First-principles data

According to optB86b-vdW, a 6-layer stack of BN in Ab Bc Ca Ab Ca Ab stacking (sites lettered from the bottom, anions in capitals) (remark: not checked against measurements) has a Δz between the facing atomic planes of layers 1 and 2 (bottom layer = 1) of 3.258 Å, a Δz between the facing atomic planes of layers 2 and 3 (bottom layer = 1) of 3.250 Å, a Δz between the facing atomic planes of layers 3 and 4 (bottom layer = 1) of 3.249 Å, a Δz between the facing atomic planes of layers 4 and 5 (bottom layer = 1) of 3.247 Å and a Δz between the facing atomic planes of layers 5 and 6 (bottom layer = 1) of 3.255 Å.